r2SCAN+rVV10 gives the potassium thallium copper bromide KTlCuBr$_4$ (P2$_1$/m) an electron density-of-states effective mass of 4.3 mₑ, an effective conduction band density of states (300 K) of 2.3e+20 cm^-3, an energy offset of the next same-spin conduction band of 0.00 eV, a hole mass of 3.4 mₑ, a m$_{dh}$* of 4.3 mₑ and a VB effective density of states at room temperature of 2.3e+20 cm^-3.
DFT (r2SCAN) gives Pb$_3$GeO$_5$ (P2$_1$) an electron density-of-states effective mass of 1.0 mₑ, an effective conduction band density of states (300 K) of 2.6e+19 cm^-3, a CB1–CB2 separation of 0.30 eV, a hole mass of 1.8 mₑ, a m$_{dh}$* of 2.2 mₑ and a VB effective density of states at room temperature of 8.3e+19 cm^-3.
r2SCAN+rVV10 gives Cs2CuPuBr6 (C2/m) an electron density-of-states effective mass of 7.1 mₑ, an effective conduction band density of states (300 K) of 4.8e+20 cm^-3, an energy offset of the next same-spin conduction band of 0.00 eV, a separation between E$_c$↑ and E$_c$↓ of 1.65 eV, a hole mass of 20 mₑ and a m$_{dh}$* of 10 mₑ.
DFT (r2SCAN) predicts that K2MgH4 (I4/mmm) has an electron density-of-states effective mass of 1.2 mₑ, an effective conduction band density of states (300 K) of 3.3e+19 cm^-3, a CB1–CB2 separation of 1.38 eV, a hole mass of 1.5 mₑ, a m$_{dh}$* of 4.2 mₑ and a VB effective density of states at room temperature of 2.1e+20 cm^-3.
r2SCAN+rVV10 predicts that C$_2$H$_8$AuClN$_4$S$_2$ (C2/c) has an electron density-of-states effective mass of 4.3 mₑ, an effective conduction band density of states (300 K) of 2.2e+20 cm^-3, a CB1–CB2 separation of 0.17 eV, a hole mass of 1.0 mₑ, a m$_{dh}$* of 2.4 mₑ and a VB effective density of states at room temperature of 9.2e+19 cm^-3.
DFT (r2SCAN) predicts that the neodymium zirconium titanium oxide Nd$_4$Zr$_3$TiO$_{14}$ (R-3m) has an electron density-of-states effective mass of 2.6 mₑ, an effective conduction band density of states (300 K) of 1e+20 cm^-3, a CB1–CB2 separation of 0.17 eV, a hole mass of 1.4 mₑ, a m$_{dh}$* of 1.8 mₑ and a VB effective density of states at room temperature of 5.9e+19 cm^-3.
r2SCAN+rVV10 predicts that the magnesium zinc telluride MgZnTe$_2$ (Pmn2$_1$) has an electron density-of-states effective mass of 0.16 mₑ, an effective conduction band density of states (300 K) of 1.7e+18 cm^-3, a CB1–CB2 separation of 0.37 eV, a hole mass of 0.68 mₑ, a m$_{dh}$* of 1.3 mₑ and a VB effective density of states at room temperature of 3.9e+19 cm^-3.
r2SCAN+rVV10 predicts that C$_{13}$H$_{14}$O$_5$ (P2$_1$) has an electron density-of-states effective mass of 6.4 mₑ, an effective conduction band density of states (300 K) of 4e+20 cm^-3, a CB1–CB2 separation of 0.12 eV, a hole mass of 11 mₑ, a m$_{dh}$* of 9.7 mₑ and a VB effective density of states at room temperature of 7.6e+20 cm^-3.
DFT (r2SCAN) gives 6H-perovskite LiBa$_3$Ir$_2$O$_9$ an electron density-of-states effective mass of 6.0 mₑ, an effective conduction band density of states (300 K) of 3.7e+20 cm^-3, an energy offset of the next same-spin conduction band of 0.00 eV, a hole mass of 6.8 mₑ, a m$_{dh}$* of 11 mₑ and a VB effective density of states at room temperature of 9.2e+20 cm^-3.
DFT (r2SCAN) gives KScGe2O6 (C2/c) an electron density-of-states effective mass of 0.56 mₑ, an effective conduction band density of states (300 K) of 1.1e+19 cm^-3, a CB1–CB2 separation of 1.12 eV, a hole mass of 5.2 mₑ, a m$_{dh}$* of 5.0 mₑ and a VB effective density of states at room temperature of 2.8e+20 cm^-3.
DFT (r2SCAN) predicts that the francium silver fluoride FrAgF$_4$ (Immm) has an electron density-of-states effective mass of 11 mₑ, an effective conduction band density of states (300 K) of 9.3e+20 cm^-3, a CB1–CB2 separation of 0.14 eV, a hole mass of 3.7 mₑ, a m$_{dh}$* of 6.1 mₑ and a VB effective density of states at room temperature of 3.8e+20 cm^-3.
r2SCAN+rVV10 predicts that the rubidium holmium thorium telluride Rb$_3$Ho$_3$ThTe$_8$ (R-3m) has an electron density-of-states effective mass of 0.70 mₑ, an effective conduction band density of states (300 K) of 1.5e+19 cm^-3, a CB1–CB2 separation of 0.05 eV, a hole mass of 0.65 mₑ, a m$_{dh}$* of 1.5 mₑ and a VB effective density of states at room temperature of 4.6e+19 cm^-3.
r2SCAN+U+rVV10 predicts that the potassium sodium iron chloride KNaFeCl$_4$ (P2$_1$) has an electron density-of-states effective mass of 12 mₑ, an effective conduction band density of states (300 K) of 1.1e+21 cm^-3, an energy offset of the next same-spin conduction band of 0.23 eV, a m$_{dh}$* of 26 mₑ, a VB effective density of states at room temperature of 3.3e+21 cm^-3 and a ΔE to next VB (same spin) of 0.83 eV.
r2SCAN+rVV10 gives the potassium manganese vanadium telluride KMnVTe$_3$ (P2$_1$/m) an electron density-of-states effective mass of 10 mₑ, an effective conduction band density of states (300 K) of 7.9e+20 cm^-3, an energy offset of the next same-spin conduction band of 0.00 eV, a hole mass of 0.64 mₑ, a m$_{dh}$* of 2.3 mₑ and a VB effective density of states at room temperature of 8.9e+19 cm^-3.
r2SCAN+rVV10 predicts that the aluminum selenide AlSe (R3m) has an electron density-of-states effective mass of 1.3 mₑ, an effective conduction band density of states (300 K) of 3.6e+19 cm^-3, a CB1–CB2 separation of 1.32 eV, a hole mass of 0.55 mₑ, a m$_{dh}$* of 1.5 mₑ and a VB effective density of states at room temperature of 4.6e+19 cm^-3.
DFT (r2SCAN) predicts that PbZrF6 (Cmme) has an electron density-of-states effective mass of 9.1 mₑ, an effective conduction band density of states (300 K) of 6.8e+20 cm^-3, a CB1–CB2 separation of 0.36 eV, a hole mass of 1.0 mₑ, a m$_{dh}$* of 1.5 mₑ and a VB effective density of states at room temperature of 4.7e+19 cm^-3.